First-principles data

VFeSb [P63/mmc, hexagonal] by PBEsol => electronic density of states near the Fermi level (within about 0.2 eV) 1.389 states/eV per atom, spin polarization near the Fermi level 12.39 %, largest atomic spin magnetic moment 0.330 Bohr magnetons
Zr5In(100) [Cmmm, orthorhombic], 4.4 Å thick by HSE12s => electronic density of states near the Fermi level (within about 0.2 eV) 1.125 states/eV per atom
Zr3As2(100) [Pnma, orthorhombic], 10.5 Å thick by LDA => electronic density of states near the Fermi level (within about 0.2 eV) 0.918 states/eV per atom
Pt4Cu3Sn(100) [I4/mmm, tetragonal], 4.0 Å thick by HSE06 => electronic density of states near the Fermi level (within about 0.2 eV) 0.278 states/eV per atom